DFT results

According to RPBE, Y_Ta (q = 0) in M'-yttrium orthotantalate (24-atom supercell, elemental reference states) (remark: doubtful: it includes the strain energy of another functional's geometry) has a defect formation energy of 4.2 eV.
At the r2SCAN+rVV10 level, a neutral B interstitial in WGe2 (I4/mmm) (27-atom cell, W-rich) (remark: doubtful: it includes the strain energy of another functional's geometry) shows a defect formation energy of 3.8 eV.
At the PBE+D3(BJ) level, Se_Ge (q = 0) in Sn2GeSSe5 (P1) (36-atom supercell, elemental reference states) shows a defect formation energy of 0.8 eV.
According to GGA-PBEsol, a neutral H interstitial in WN (P-3m1) (36-atom cell, W-rich) has a defect formation energy of 1.8 eV.
At the LDA level, O_i (q = 0) in ordered Mg0.5Zn0.5O (R-3m) (biaxially strained by -1.6% in the (0001) plane ({111} in cubic notation), cell of 28 atoms, elemental reference states) shows a defect formation energy of 1.9 eV.
At the GGA-PBEsol level, v_Ti (q = 0) in TiW (P21/m) (Ti-rich limit, 32-atom supercell) shows a defect formation energy of 3.0 eV.
According to GGA-PBE, Li_i (q = 0) in carbon (Fd-3m) (32-atom supercell, elemental reference states) has a defect formation energy of 8.3 eV.
According to GGA-PBEsol, a neutral O vacancy (next to 3 Zr) in Zr3SiO8 (Cmmm) (24-atom cell, from the pure elements) has a defect formation energy of 6.3 eV.
According to rSCAN, a neutral Si vacancy in SnSiO4 (Cmmm) (under +0.8% of biaxial strain in the (001) plane ({001} on the underlying tetragonal axes), 24-atom cell, from the pure elements) (remark: doubtful: it includes the strain energy of another functional's geometry) has a defect formation energy of 14.2 eV.
At the r²SCAN level, v_Ga (q = 0) in LuIn2GaO6 (R3) (40-atom supercell, elemental reference states) shows a defect formation energy of 10.5 eV.
At the PBE+D3(BJ) level, v_N (q = 0) (site 6 of 6) in In4GaAlN6 (P3m1) (36-atom supercell, elemental reference states) (remark: doubtful: it includes the strain energy of another functional's geometry) shows a defect formation energy of 1.3 eV.
At the PET-MAD-S 1.6 (machine-learned potential) level, v_Bi (q = 0) in GeBi2Te4 (R-3m) (28-atom supercell, elemental reference states) (remark: doubtful: it includes the strain energy of another functional's geometry) shows a defect formation energy of 1.8 eV.